Q: What does SCAN give for ordered ZnGe0.5Si0.5SbAs [C2] (remark: doubtful: it includes the strain energy of another functional's geometry)?
A: The energy of mixing ΔE_mix (reference states: Zn2GeSiAs4 and Zn2GeSiSb4, both in space group I-4) is 33.40 meV per atom.